Computed values

When the Ta_Hf-Hᵢ complex in monoclinic hafnia (P2₁/c) (most stable geometry for each charge state) is calculated with HSE06 (remark: not checked against measurements), the relaxation volume (charge -1, Fermi level at the valence band top) is 0.7 Å³ and the relaxation volume (charge -1, Fermi level at the conduction band bottom) is 0.6 Å³.